First-principles data

Crystal	Symmetry	System	Method	Remark	Result
Ga₂Cu₂La₃	No. 12	-	optPBE-vdW	-	D(E) averaged from about 0.2 eV below to about 0.2 eV above E_F 0.936 states/eV per atom
TiW₂Si₂C₅	No. 156	-	DFT (PBEsol)	doubtful: the average over energy may be far from the value at the Fermi level itself, and can even change the other way	D(E) averaged from about 0.2 eV below to about 0.2 eV above E_F 0.506 states/eV per atom
AlCo₈	No. 139	-	DFT (r2SCAN)	-	D(E) averaged from about 0.2 eV below to about 0.2 eV above E_F 0.608 states/eV per atom; spin polarization near E_F -53.91 %; maximum atom-resolved spin moment 1.749 Bohr magnetons
Mg2Sc2Co	I4/mmm	-	BEEF-vdW	-	D(E) averaged from about 0.2 eV below to about 0.2 eV above E_F 0.537 states/eV per atom; spin polarization near E_F 5.37 %; maximum atom-resolved spin moment 0.867 Bohr magnetons; E_MAE (easy axis > 0) 0.002 meV per atom; magnetocrystalline anisotropy energy per unit volume (positive values favor an easy axis) 0.013 MJ/m³; orbital contribution to the magnetic moment of the most magnetic element 0.043 Bohr magnetons
simple cubic bismuth	-	-	vdW-DF3-opt2	-	D(E) averaged from about 0.2 eV below to about 0.2 eV above E_F 0.571 states/eV per atom; average band velocity magnitude at E_F 16.45 10⁵ m/s
SnHf₂S₅Te	No. 156	(0001) in-plane biaxial strain of +3%	DFT-LDA	-	D(E) averaged from about 0.2 eV below to about 0.2 eV above E_F 0.112 states/eV per atom
PbNbSn₂O₆	No. 99	cell parameters taken from Sn₂TiPbO₆	DFT (r2SCAN)	-	D(E) averaged from about 0.2 eV below to about 0.2 eV above E_F 0.174 states/eV per atom
half-Heusler MgCuSb	F-43m	-1.5% biaxial strain in the (001) plane	PBEsol+D3(BJ)	-	D(E) averaged from about 0.2 eV below to about 0.2 eV above E_F 0.129 states/eV per atom; energy relative to the unstrained structure 4.387 meV per atom
CuAg₄Ba₂Ge₃	No. 115	(001) in-plane biaxial strain of +1.5%, no out-of-plane cell relaxation	DFT (PBEsol)	doubtful	D(E) averaged from about 0.2 eV below to about 0.2 eV above E_F 0.419 states/eV per atom
PdTe (palladium monotelluride)	No. 186	-	DFT (PBEsol)	-	D(E) averaged from about 0.2 eV below to about 0.2 eV above E_F 0.819 states/eV per atom; total energy with respect to the P63/mmc structure 276.1 meV per atom
NiRhTe	F-43m	-	DFT (r2SCAN)	-	D(E) averaged from about 0.2 eV below to about 0.2 eV above E_F 1.046 states/eV per atom; average band velocity magnitude at E_F 3.951 10⁵ m/s; single-crystal elastic constant C11 139.5 GPa; single-crystal elastic constant C12 144.6 GPa; single-crystal elastic constant C44 -5.23 GPa
Zn₄NiPt₅	No. 123	-	DFT (PBEsol)	-	D(E) averaged from about 0.2 eV below to about 0.2 eV above E_F 0.548 states/eV per atom; spin polarization near E_F -35.95 %; maximum atom-resolved spin moment 0.578 Bohr magnetons
SrAg6Sn2	P4/mmm	-	DFT (PBEsol)	-	D(E) averaged from about 0.2 eV below to about 0.2 eV above E_F 0.300 states/eV per atom
WAs₄	No. 15	-	DFT (r2SCAN)	-	D(E) averaged from about 0.2 eV below to about 0.2 eV above E_F 0.193 states/eV per atom
AuGe₄	No. 68	(010) in-plane biaxial strain of -1.2%	DFT (r2SCAN)	-	D(E) averaged from about 0.2 eV below to about 0.2 eV above E_F 0.387 states/eV per atom
SnCuAgY	No. 216	-	DFT (r2SCAN)	-	D(E) averaged from about 0.2 eV below to about 0.2 eV above E_F 0.302 states/eV per atom
CaIn	Pm-3m	-	hybrid DFT (HSE06)	-	D(E) averaged from about 0.2 eV below to about 0.2 eV above E_F 0.370 states/eV per atom; average band velocity magnitude at E_F 11.43 10⁵ m/s; G_VRH 23.60 GPa; Young's modulus (Voigt–Reuss–Hill average) 57.92 GPa; single-crystal elastic constant C11 50.22 GPa; single-crystal elastic constant C12 27.93 GPa
Ti3NbMo4	P4/mmm	-	DFT (PBEsol)	-	D(E) averaged from about 0.2 eV below to about 0.2 eV above E_F 1.355 states/eV per atom
Nb₄C₅	No. 87	-	DFT (PBEsol)	-	D(E) averaged from about 0.2 eV below to about 0.2 eV above E_F 0.430 states/eV per atom
TiSe₂ (titanium diselenide)	No. 186	(0001) in-plane biaxial strain of -1.6%	rev-vdW-DF2	-	D(E) averaged from about 0.2 eV below to about 0.2 eV above E_F 0.349 states/eV per atom; energy relative to the unstrained structure 4.014 meV per atom; average in-plane stress (tensile positive) -1.911 GPa
WCoNi6	P4/mmm	-	hybrid DFT (HSE06)	-	D(E) averaged from about 0.2 eV below to about 0.2 eV above E_F 0.293 states/eV per atom; spin polarization near E_F 42.05 %; maximum atom-resolved spin moment 2.416 Bohr magnetons
NbMo	Pm-3m	-	DFT (PBEsol)	-	D(E) averaged from about 0.2 eV below to about 0.2 eV above E_F 0.565 states/eV per atom; average band velocity magnitude at E_F 8.646 10⁵ m/s
Al₅CoTi₂	No. 123	under 3 GPa pressure	LDA+SOC	-	D(E) averaged from about 0.2 eV below to about 0.2 eV above E_F 0.675 states/eV per atom; maximum atom-resolved spin moment 0.269 Bohr magnetons; largest absolute orbital contribution to an atom's magnetic moment 0.020 Bohr magnetons
BaSn	Cmcm	-	DFT (r2SCAN)	doubtful	D(E) averaged from about 0.2 eV below to about 0.2 eV above E_F 0.359 states/eV per atom